Calculated properties

Formula  Symmetry  System  Functional  Remark  Result
Ti7CN6  #12  neutral V_{N} defect (site 2 of 3), relative to the pure elements, supercell of 42 atoms  LDA  doubtful: it includes the strain energy of another functional's geometry  formation energy 3.70 eV
ilmenite-type LN  -  Co_{Li} defect, 25% Co substitution  r2SCAN  -  net spin moment of the cell 2 μB; largest spin moment on one atom 2.051 μB
Co2AsO4Cl  #11  Mo_{As} defect, 1/4 substitution  PBEsol  -  substitution energy -2.47 eV
Y4Ni3Bi8  P-4m2  -  optB86b-vdW  -  density of states within about 0.4 eV of the Fermi level 0.577 states/eV per atom
TaNb4  I4/m  (001) surface, 4.9 Å film  HSE06  -  density of states within about 0.2 eV of the Fermi level 0.739 states/eV per atom
HfScGe4  #38  (1 1 0) surface plane, 8.0 Å thin film  HSE06  -  density of states within about 0.2 eV of the Fermi level 0.348 states/eV per atom
Ca3SiO  #74  Ir_{Ca} defect (10-fold site), 1/18 substitution  r2SCAN  -  substitution energy 4.11 eV
Ta2ZrC3  #15  neutral Ta_{Zr} defect, relative to the pure elements, supercell of 36 atoms  r²SCAN+SOC  doubtful: it includes the strain energy of another functional's geometry  formation energy 0.83 eV
PrAsO4  I41/a  -  r2SCAN  -  volume 12.8 Å³/atom
SnPd9Hf2  #123  Ta_{Hf} defect, 1/4 substitution  r²SCAN+SOC  doubtful: it includes the strain energy of another functional's geometry  substitution energy 1.84 eV
NiCs4As2  #166  neutral V_{Cs} defect (4-fold site), 28-atom supercell  GAM  -  net spin moment of the cell 7 μB; largest spin moment on one atom 0.762 μB
MgPbF6  R-3  -  evGW0@r²SCAN  doubtful  calculated widest gap near the Fermi level 7.296 eV